crystal  space group  system  method  remark  result
platinum  Fm3̄m  B step edge (close-packed, triangular microfacet) on the (111) face, unreconstructed, one layer high, from the vicinal (221) surface with terraces 8.0 Å wide  r2SCAN+rVV10 on rescaled PBEsol geometries  this method missed its lab check  step formation energy per period 332 meV; step formation energy per length 119.3 meV/Å
titanium mononitride  Fm3̄m  A step, running along a close-packed direction and exposing a square microfacet, on Ti-terminated (111) terraces, unreconstructed, one layer high, from the vicinal (335) surface with terraces 9.5 Å wide, lowest-energy edge termination in PBEsol at midway chemical potentials, whose least coordinated atom is N with 3 neighbours, with 1.3 more N atoms per period than the crystal and its terraces would have  r2SCAN+rVV10 on rescaled PBEsol geometries  this method missed its lab check; a single point with large forces left, so relaxing it would change the energy; run without spin, though a magnetic state lies lower; the unreconstructed terrace may be unstable against steps  step formation energy per period (chemical potentials midway between the pure elements' limits) -995 meV; step formation energy per length (chemical potentials midway between the pure elements' limits) -332.3 meV/Å; step formation energy per period (Ti-rich, at pure Ti's chemical potential) 1733 meV; step formation energy per period (N-rich, at pure N's chemical potential) -3722 meV
iridium  Fm3̄m  [001]-oriented step edge on the (110) face, unreconstructed, one layer high, from the vicinal (430) surface with terraces 9.5 Å wide  RPBE on rescaled PBEsol geometries  the same calculation in r2SCAN+rVV10 missed its lab check; not converged with the slab's thickness or the k-mesh  step formation energy per period 253 meV; step formation energy per length 65.1 meV/Å
W  Im-3m  step along [0-11] (that of faces tilted towards (100)) on the (211) surface, unreconstructed, one layer high, from the vicinal (833) surface with terraces 10.0 Å wide  PBEsol  the same calculation in r2SCAN+rVV10 missed its lab check; depends on the convention for the terraces' area, here their perpendicular projection  step formation energy per period 658 meV; step formation energy per length 147.4 meV/Å